First-principles data

Hf2NbTe6, neutral Te vacancy (next to 3 Hf) in a sheet, 27-atom cell, from the pure elements by r2SCAN+D3(BJ)-ATM => ΔEf 2.4 eV
Al3Ru4Ti [#139], neutral titanium vacancy (VTi), supercell size: 32 atoms, reference: pure elements by r2SCAN+rVV10 (remark: doubtful: it includes the strain energy of another functional's geometry) => ΔEf 5.5 eV